DFT results

## orthorhombic PtCd4 (Ccce)
GGA-PBEsol results
mean distance to the closest neighbouring atom: 2.714 Å
lattice constant a: 6.108 Å
lattice parameter b: 12.24 Å
c: 6.128 Å
average distance from the Cd site to its 2 nearest neighbors: 2.718 Å

## rhombohedral ZrV2C2 (R-3m)
LDA results
near-Fermi-level density of states (DOS, window half-width ≈ 0.2 eV): 0.452 states/eV per atom

## FeNi3 (P4/mmm)
GGA-PBEsol results
remark: not the ground state
net magnetic moment μ: 0.08 μB/atom
lab value: FeNi3 (Cu3Au type, Pm-3m): saturation moment per atom 1.2 μB (0 K, ordered state)

## Mn2HfTeO8 (Cmmm), spins alternating (001) planes
GGA-PBEsol results
volume: 11.4 Å3/atom

## NaVS2 (R3m), -1% uniaxial strain along [11-20]
r²SCAN results
remark: not the ground state; doubtful: the cells may be in different spin or electronic states, so their differences needn't come from the stated change
near-Fermi-level density of states (DOS, window half-width ≈ 0.2 eV): 0.278 states/eV per atom
mean Fermi velocity ⟨vF⟩: 1.766 10⁵ m/s
maximum local spin moment: 1.900 Bohr magnetons

## tetragonal CoCuAl2 (I4/mmm), +1% [110] uniaxial strain
GGA-PBEsol results
volume: 12.1 Å3/atom

## triclinic C4H5BrClN3 (P-1), biaxial ε∥ = +1.5%, (001) plane
HISS results
calculated VBM–CBM gap: 3.98 eV

## γ-molybdenum monocarbide (P-6m2)
GGA-PBEsol results
Debye temperature from elastic constants: 818.5 K
lab value: MoC (phase not stated): Debye temperature 620 K